Compound; Symmetry; System; Theory; Remark; Result
barium hafnium selenide (Ba5Hf4Se13); I4/mmm, no. 139; -; MACE-MPA-0 (machine-learned potential); -; volume 29.5 Å³/atom
hafnium titanium molybdenum nitride (Hf2TiMoN2); Amm2, no. 38; -; AM05; -; volume 13.5 Å³/atom
potassium lanthanum tin oxide (KLaSn2O6); P4/mmm, no. 123; -; MACE-MPA-0 (machine-learned potential); -; lowest zone-center optical phonon frequency (negative if imaginary) 48.62 cm-1
Li6AsBi; P-6m2, no. 187; -; DFT (PBEsol); -; bulk modulus B0 31 GPa
manganese iron fluoride (MnFeF6); R-3, no. 148; -; DFT (PBEsol); not the ground state; lowest zone-center optical phonon frequency (negative if imaginary) 21.10 cm-1
intermetallic Ni3Ag5; Cmmm, no. 65; (100)-layered antiferromagnetic order; MS-PBEl; doubtful; magnetic moment per atom 0.00 Bohr magnetons per atom
sodium silver hafnium sulfide (NaAg3HfS4); P-43m, no. 215; -; r2SCAN meta-GGA; -; CBM effective mass 0.33 m_e
Ag5Te2Se; C2/c, no. 15; ε_biax = -1.2% in the (001) plane; r2SCAN meta-GGA; -; "lattice parameter a 4.580 Å; unit-cell edge length b 13.53 Å; c-axis lattice parameter 13.32 Å; ρ_calc 7.032 g/cm³; mean nearest-neighbour distance 2.657 Å; minimum distance from Te to its nearest neighbors 2.744 Å"
Ca4N2HBr; R-3m, no. 166; -; SCAN; -; volume 18.1 Å³/atom
yttrium zinc tin oxide (Y2ZnSnO6); C2/m, no. 12; 7.5 GPa; TASK; -; "optical absorption threshold at 10 per micron 6.272 eV; R at 589 nm 9.781 %; optical constant n at 589 nm 1.910; imaginary refractive index (589 nm) 0.000; optical constant n at 193 nm 2.471; imaginary refractive index (193 nm) 0.207"
Au3Bi3Te5Se; Cm, no. 8; -; HSE06 hybrid DFT; doubtful: the cells may differ in a second way, such as a distortion that only some of them made, so their differences needn't come from the stated change; volume 30.9 Å³/atom
intermetallic CoNi4Cu3; P2/m, no. 10; -; WC; -; calculated bandgap energy 0.00 eV
ordered Cd0.5Mg0.5Se0.75Te0.25; P3m1, no. 156; -; PET-MAD-S 1.6 (machine-learned potential); -; volume 29.2 Å³/atom
VTe (vanadium monotelluride); Cmcm, no. 63; ε_biax = -1% in the (001) plane; PBEsol+U; -; largest local spin magnetic moment μ_spin 2.484 μB
MoP2 (molybdenum diphosphide); Cmc2_1, no. 36; -; vdW-DF-cx; -; formation energy per atom -0.60 eV/atom
intermetallic TiCoPtZn; F-43m, no. 216; -; DFT (PBEsol); not the ground state; volume 13.4 Å³/atom
intermetallic NiPd2Sn4; Cm, no. 8; ε_biax = -1.5% in the (010) plane; MACE-MPA-0 (machine-learned potential); -; volume 20.1 Å³/atom
Mg2Zn4Se5Te; Cm; +2% biaxial strain in the (100) plane, other dimensions held; HSE06 hybrid DFT; -; "calculated lowest direct bandgap 1.970 eV; strain-induced change in total energy 7.291 meV per atom; half-trace of the in-plane stress tensor (compression negative) 2.381 GPa"
CdZn5Se4Te2; P31m; on the lattice of MgZn5Se4Te2; r2SCAN meta-GGA; -; direction-averaged hole mass mh (harmonic mean) 0.299 m_e
wurtzite aluminum nitride; P6_3mc, no. 186; +2.25% [11-20]/[1-100] shear strain; r2SCAN meta-GGA; -; CBM effective mass 0.31 m_e
Sc2S; P63mc; at 2 GPa; r2SCAN meta-GGA; -; N(E) within ~0.2 eV of EF 0.873 states/eV per atom
Ti3Rh6Fe2Ir; C2/m; -; PET-OMat-S (machine-learned potential); -; formation energy per atom -0.54 eV/atom
Au2Cu; Cmcm; +2% biaxial strain in the (001) plane; mBEEF; -; N(E) within ~0.2 eV of EF 0.281 states/eV per atom
intermetallic TiAl2; Cmcm, no. 63; cell parameters taken from TiSi2; HSE06 hybrid DFT; -; N(E) within ~0.2 eV of EF 0.391 states/eV per atom